Simulation summary

Q: What does HISS give for a neutral vacant Cu site in Ag$_5$CuSn$_2$ [Fmm2, no. 42] (supercell size: 32 atoms)?
A: The near-Fermi-level density of states (DOS, window half-width ≈ 0.4 eV) is 0.248 states/eV per atom.

Task: estimate the rVV10 result for HfSnS$_2$Te$_2$ [P-3m1, no. 164] (remark: doubtful).
Answer: near-Fermi-level density of states (DOS, window half-width ≈ 0.4 eV) 0.252 states/eV per atom

Task: estimate the r2SCAN meta-GGA result for MgAl$_{11}$N$_8$As$_4$ [P3m1, no. 156] (dopants on mutually distant sites).
Answer: near-Fermi-level density of states (DOS, window half-width ≈ 0.4 eV) 0.070 states/eV per atom and pair interaction energy E$_{int}$ (negative values indicate attraction) -0.075 eV

Task: estimate the WC result for neutral Al on the Co site in CoAl$_3$ [Cmcm, no. 63] (supercell size: 24 atoms).
Answer: near-Fermi-level density of states (DOS, window half-width ≈ 0.4 eV) 0.339 states/eV per atom

Task: estimate the r2SCAN meta-GGA result for Sn replacing Ge in Ca$_3$PdGa$_3$Ge$_2$ [P31m, no. 157] (1 out of 6).
Answer: near-Fermi-level density of states (DOS, window half-width ≈ 0.4 eV) 0.330 states/eV per atom

Task: estimate the r2SCAN meta-GGA result for Ba$_4$SrIn$_6$ [P-6m2, no. 187].
Answer: near-Fermi-level density of states (DOS, window half-width ≈ 0.4 eV) 0.651 states/eV per atom

Task: estimate the N12 result for Sb replacing Ge in L12 Fe$_3$Ge (1 out of 8).
Answer: near-Fermi-level density of states (DOS, window half-width ≈ 0.4 eV) 1.025 states/eV per atom, spin polarization P close to the Fermi level -54.85 % and largest local magnetic moment (spin contribution) 2.079 μB

Q: What does GFN1-xTB (tight binding) give for a neutral vacant C site in Ge$_7$C [P-43m, no. 215] (supercell size: 32 atoms)?
A: The near-Fermi-level density of states (DOS, window half-width ≈ 0.4 eV) is 0.407 states/eV per atom.

Task: estimate the DFT (PBEsol) result for Sc replacing Ni in perovskite LaNiO$_3$ [R-3c, no. 167] (12.5% Sc doping).
Answer: near-Fermi-level density of states (DOS, window half-width ≈ 0.4 eV) 0.303 states/eV per atom, spin polarization P close to the Fermi level -5.11 %, total spin moment per cell 0.956 μB and largest local magnetic moment (spin contribution) 0.140 μB

Task: estimate the r²SCAN+SOC result for neutral Al on the Pt site (site 2 of 3) in Y$_2$Pt$_4$Al$_3$Ge [P-4m2, no. 115] (supercell size: 30 atoms).
Answer: near-Fermi-level density of states (DOS, window half-width ≈ 0.4 eV) 0.412 states/eV per atom

Q: What does DFT-LDA give for a neutral Sc interstitial in ScMnAsO [P4/nmm, no. 129] (supercell size: 32 atoms)?
A: The near-Fermi-level density of states (DOS, window half-width ≈ 0.4 eV) is 0.547 states/eV per atom, the spin polarization P close to the Fermi level is 7.66 % and the largest local magnetic moment (spin contribution) is 1.892 μB.

Task: estimate the DFT-LDA result for a neutral vacant Al site (site 4 of 6) in Ta$_2$NbNi$_3$Al$_6$ [Cm, no. 8] (supercell size: 36 atoms).
Answer: near-Fermi-level density of states (DOS, window half-width ≈ 0.4 eV) 0.689 states/eV per atom

Q: What does DFT-LDA give for V$_3$Ir$_4$Al$_8$ [Pm-3m, no. 221]?
A: The near-Fermi-level density of states (DOS, window half-width ≈ 0.4 eV) is 0.652 states/eV per atom, the spin polarization P close to the Fermi level is 56.21 % and the largest local magnetic moment (spin contribution) is 1.711 μB.

Task: estimate the rVV10 result for a neutral S interstitial in Ta$_3$WS$_7$Se [Cm, no. 8] (supercell size: 36 atoms).
Answer: near-Fermi-level density of states (DOS, window half-width ≈ 0.4 eV) 0.513 states/eV per atom

Task: estimate the r²SCAN+rVV10 result for NbFeGe [Pnma, no. 62].
Answer: near-Fermi-level density of states (DOS, window half-width ≈ 0.4 eV) 0.684 states/eV per atom

Q: What does r²SCAN+SOC give for B replacing C in Mo$_2$PtC [P-3m1, no. 164] (1 out of 9)?
A: The near-Fermi-level density of states (DOS, window half-width ≈ 0.4 eV) is 0.667 states/eV per atom.

Task: estimate the OFR2 result for a neutral vacant Au site (next to 5 In and 1 Sb) in Au$_4$In$_3$Sb [I4/mmm, no. 139] (supercell size: 32 atoms) (remark: doubtful).
Answer: near-Fermi-level density of states (DOS, window half-width ≈ 0.4 eV) 0.352 states/eV per atom

Task: estimate the optB88-vdW result for neutral Ge on the Sn site in ordered Sn$_{0.125}$Ge$_{0.75}$Si$_{0.125}$ [R3, no. 146] (supercell size: 32 atoms).
Answer: near-Fermi-level density of states (DOS, window half-width ≈ 0.4 eV) 0.217 states/eV per atom

Q: What does DFT (PBEsol) give for Cd replacing Nb in alpha-NbPd$_3$ (20% Cd doping)?
A: The near-Fermi-level density of states (DOS, window half-width ≈ 0.4 eV) is 0.547 states/eV per atom.

Task: estimate the optB86b-vdW result for Pb replacing Al (site 1 of 3) in Mg$_5$Al$_9$ [R-3m, no. 166] (1 out of 36).
Answer: near-Fermi-level density of states (DOS, window half-width ≈ 0.4 eV) 0.414 states/eV per atom

Task: estimate the DFT (PBEsol) result for a neutral Pd vacancy (site 1 of 3) in SrPd12 [Immm] (26-atom cell).
Answer: near-Fermi-level density of states (DOS, window half-width ≈ 0.4 eV) 1.409 states/eV per atom

Task: estimate the DFT (PBEsol) result for rock-salt InTe (remark: doubtful: the k-mesh, or the interpolation on it, may be too coarse).
Answer: near-Fermi-level density of states (DOS, window half-width ≈ 0.4 eV) 0.455 states/eV per atom

Task: estimate the r²SCAN+SOC result for a neutral vacant Sn site (next to 12 Pd) in Pd$_7$Au$_6$Sn$_3$ [P4/mmm, no. 123] (supercell size: 32 atoms).
Answer: near-Fermi-level density of states (DOS, window half-width ≈ 0.4 eV) 0.400 states/eV per atom

Task: estimate the DFT (PBEsol) result for Mo replacing vanadium in VPd$_4$Cu$_3$ [Pmma, no. 51] (1 out of 4).
Answer: near-Fermi-level density of states (DOS, window half-width ≈ 0.4 eV) 0.761 states/eV per atom, spin polarization P close to the Fermi level 3.36 % and largest local magnetic moment (spin contribution) 0.514 μB

Q: What does optB86b-vdW give for Hf substituting for Al in Fe3Al [Fm-3m] (1 in 8)?
A: The near-Fermi-level density of states (DOS, window half-width ≈ 0.4 eV) is 0.992 states/eV per atom, the spin polarization P close to the Fermi level is -35.79 %, the total spin moment per cell is 47.48 μB and the largest local magnetic moment (spin contribution) is 2.419 μB.

Task: estimate the optB88-vdW result for Pb substituting for Bi in LaBiRu2O6 [R3] (1 in 4) (remark: doubtful: the average over energy may be far from the value at the Fermi level itself, and can even change the other way).
Answer: near-Fermi-level density of states (DOS, window half-width ≈ 0.4 eV) 0.743 states/eV per atom

Task: estimate the DFT-LDA result for Ti replacing Nb (site 2 of 2) in NbRh [Pmma, no. 51] (1 out of 12) (remark: doubtful: the cells may differ in a second way, such as a distortion that only some of them made, so their differences needn't come from the stated change).
Answer: near-Fermi-level density of states (DOS, window half-width ≈ 0.4 eV) 0.750 states/eV per atom

Q: What does TM give for HfTaSe [P4/nmm, no. 129]?
A: The near-Fermi-level density of states (DOS, window half-width ≈ 0.4 eV) is 0.566 states/eV per atom.

Q: What does HSE06 hybrid DFT give for neutral Zn on the Zr site (13-fold site) in Zr$_6$FeZn [C2/m, no. 12] (supercell size: 32 atoms) (remark: doubtful: the cells may be in different spin or electronic states, so their differences needn't come from the stated change)?
A: The near-Fermi-level density of states (DOS, window half-width ≈ 0.4 eV) is 0.741 states/eV per atom, the spin polarization P close to the Fermi level is 0.87 %, the total spin moment per cell is 7.971 μB and the largest local magnetic moment (spin contribution) is 2.916 μB.

Task: estimate the HSE06 hybrid DFT result for Cd substituting for Ag in phi-AgIn2 [I4/mcm] (12.5% Cd).
Answer: near-Fermi-level density of states (DOS, window half-width ≈ 0.4 eV) 0.345 states/eV per atom

Task: estimate the HSE06 hybrid DFT result for Ir replacing Co (site 2 of 3) in Co$_3$NiSi$_2$ [Pmn2$_1$, no. 31] (1 out of 12).
Answer: near-Fermi-level density of states (DOS, window half-width ≈ 0.4 eV) 0.225 states/eV per atom, spin polarization P close to the Fermi level -0.97 %, total spin moment per cell 14.05 μB and largest local magnetic moment (spin contribution) 1.667 μB

Q: What does DFT (PBEsol) give for a neutral interstitial H atom in AcCoOsO$_6$ [P312, no. 149] (supercell size: 27 atoms)?
A: The near-Fermi-level density of states (DOS, window half-width ≈ 0.4 eV) is 0.454 states/eV per atom, the spin polarization P close to the Fermi level is 23.59 %, the total spin moment per cell is 5.857 μB and the largest local magnetic moment (spin contribution) is 1.026 μB.